Within ωB97M-V/SMD//B3LYP-D4 with no outer waters, aqueous [ReO3F(H2O)2] (distorted octahedral, singlet) is found to have a HOMO energy of -11.232 eV, a LUMO energy (may be a diffuse state) of -0.493 eV, a continuum solvation energy of -137.2 kJ/mol and a dipole moment of 11.90 D.
Within ωB97M-V/SMD//B3LYP-D4 with no outer waters, aqueous [NbOCl2(OH)3]²⁻ (distorted octahedral, singlet) is found to have a HOMO energy of -9.361 eV, a LUMO energy (may be a diffuse state) of 0.784 eV, a continuum solvation energy of -777.6 kJ/mol and a dipole moment (about the center of mass) of 2.52 D.
Co(C3H4N2)(H2O)5³⁺ (aq) (octahedral, singlet, ligand bound by 1 ring N, protonated at ring N; ligand, in any protonation state: pyrazole) was studied in ωB97M-V/SMD//B3LYP-D4 with no outer waters, where its HOMO energy equals -10.280 eV, its LUMO energy (may be a diffuse state) equals -1.488 eV, its continuum solvation energy equals -1888.3 kJ/mol and its dipole moment (about the center of mass) equals 13.30 D.
Within ωB97M-V/SMD//B3LYP-D4 with no outer waters, the aqueous [Ru(C3H6NO3)(H2O)4]²⁺ ion (octahedral, doublet, ligand bound by 1 amine N and 1 carboxyl O, protonated at alcohol O; ligand, in any protonation state: L-serinate) is found to have a HOMO energy of -9.999 eV, a LUMO energy (may be a diffuse state) of -1.274 eV, a continuum solvation energy of -973.8 kJ/mol and a dipole moment (about the center of mass) of 17.92 D.
[Ta(O2)2(OH)3]2− in water (distorted pentagonal bipyramidal, singlet, ligand bound by 4 O; ligand, in any protonation state: peroxide) was studied in ωB97M-V/SMD//B3LYP-D4 with no outer waters, where its HOMO energy equals -8.767 eV, its LUMO energy (may be a diffuse state) equals 1.001 eV, its continuum solvation energy equals -904.9 kJ/mol and its dipole moment (about the center of mass) equals 4.78 D.
Within ωB97M-V/SMD//B3LYP-D4 with no outer waters, Cr(NH3)(H2O)5³⁺ (aq) (octahedrally coordinated, quartet spin state) is found to have a HOMO energy of -12.332 eV, a LUMO energy (may be a diffuse state) of -0.441 eV, a continuum solvation energy of -1949.7 kJ/mol and a dipole moment (about the center of mass) of 3.14 D.
the neutral complex [TiF(OH)3(H2O)2] in water (singlet state, distorted octahedral geometry) was studied in ωB97M-V/SMD//B3LYP-D4 with no outer waters, where its HOMO energy equals -11.043 eV, its LUMO energy (may be a diffuse state) equals 0.567 eV, its continuum solvation energy equals -130.2 kJ/mol and its dipole moment equals 9.76 D.
the monocation [Ga(C4H5NO4)(H2O)3]⁺ in water solution (octahedral, singlet, ligand bound by 1 amine N and 2 carboxyl O; ligand, in any protonation state: iminodiacetate) was studied in ωB97M-V/SMD//B3LYP-D4 with no outer waters, where its HOMO energy equals -10.355 eV, its LUMO energy (may be a diffuse state) equals 0.359 eV, its continuum solvation energy equals -541.3 kJ/mol and its dipole moment (about the center of mass) equals 25.24 D.
aqueous [CoF5(OH)]³⁻ (octahedral, quintet) was studied in ωB97M-V/SMD//B3LYP-D4 with no outer waters (remark: a species may have a lower form), where its HOMO energy equals -9.704 eV, its LUMO energy (may be a diffuse state) equals -0.150 eV, its continuum solvation energy equals -1928.6 kJ/mol and its dipole moment (about the center of mass) equals 1.95 D.
the aqueous [Hf(H3SiO4)(OH)(H2O)5]²⁺ ion (distorted pentagonal bipyramidal, singlet, ligand bound by 1 O, protonated at O ×3; ligand, in any protonation state: silicate) was studied in ωB97M-V/SMD//B3LYP-D4 with no outer waters, where its HOMO energy equals -11.281 eV, its LUMO energy (may be a diffuse state) equals 0.287 eV, its continuum solvation energy equals -996.5 kJ/mol and its dipole moment (about the center of mass) equals 21.88 D.
Within ωB97M-V/SMD//B3LYP-D4 with no outer waters, aqueous C6H5O7³⁻ (singlet, protonated at alcohol O; ligand, in any protonation state: citrate) is found to have a HOMO energy of -9.117 eV, a LUMO energy (may be a diffuse state) of 1.081 eV, a continuum solvation energy of -1658.4 kJ/mol and a dipole moment (about the center of mass) of 4.81 D.
Within ωB97M-V/SMD//B3LYP-D4 with no outer waters, aqueous [RuF3(OH)(H2O)2] (octahedral, triplet) is found to have a HOMO energy of -10.278 eV, a LUMO energy (may be a diffuse state) of -1.408 eV, a continuum solvation energy of -162.2 kJ/mol and a dipole moment of 9.96 D.
Within ωB97M-V/SMD//B3LYP-D4 with no outer waters, the neutral complex [Sn(C3H2O4)(H2O)2] in water (distorted seesaw, singlet, ligand bound by 2 carboxyl O; ligand, in any protonation state: malonate) is found to have a HOMO energy of -9.765 eV, a LUMO energy (may be a diffuse state) of 0.497 eV, a continuum solvation energy of -184.1 kJ/mol and a dipole moment of 18.96 D.
the neutral complex [Ti(HCO3)(OH)3(H2O)2] in water (distorted octahedral, singlet, ligand bound by 1 O, protonated at O; ligand, in any protonation state: carbonate) was studied in ωB97M-V/SMD//B3LYP-D4 with no outer waters, where its HOMO energy equals -10.742 eV, its LUMO energy (may be a diffuse state) equals 0.504 eV, its continuum solvation energy equals -190.0 kJ/mol and its dipole moment equals 17.17 D.
Within ωB97M-V/SMD//B3LYP-D4 with no outer waters, [MoO3(C3H4O3)]2− in water (distorted trigonal bipyramidal, singlet, ligand bound by 1 alcohol O and 1 carboxyl O; ligand, in any protonation state: L-lactate) is found to have a HOMO energy of -9.454 eV, a LUMO energy (may be a diffuse state) of 1.000 eV, a continuum solvation energy of -831.3 kJ/mol and a dipole moment (about the center of mass) of 6.80 D.
aqueous [Ti(C6H6NO6)(OH)(H2O)] (distorted octahedral, singlet, ligand bound by 1 amine N and 3 carboxyl O; ligand, in any protonation state: nitrilotriacetate) was studied in ωB97M-V/SMD//B3LYP-D4 with no outer waters, where its HOMO energy equals -10.424 eV, its LUMO energy (may be a diffuse state) equals -0.549 eV, its continuum solvation energy equals -178.6 kJ/mol and its dipole moment equals 11.37 D.